Formula  Space group  Functional  Result
RuAgBrCl6  P1  r2SCAN+rVV10  minimum ruthenium–chlorine bond distance d_min 2.26 Å; minimum bromine–chlorine bond distance d_min 2.35 Å; minimum silver–chlorine bond distance d_min 2.57 Å
TcRb2F7  Pmmn  DFT (r2SCAN)  minimum technetium–fluorine bond distance d_min 1.93 Å; minimum rubidium–fluorine bond distance d_min 2.83 Å
NbHfLaO6  P-31c  DFT (r2SCAN)  minimum niobium–oxygen bond distance d_min 1.99 Å; minimum hafnium–oxygen bond distance d_min 2.08 Å; minimum lanthanum–oxygen bond distance d_min 2.46 Å
HgPtTeO6  P-31c  DFT (r2SCAN)  minimum tellurium–oxygen bond distance d_min 1.95 Å; minimum platinum–oxygen bond distance d_min 2.01 Å; minimum mercury–oxygen bond distance d_min 2.37 Å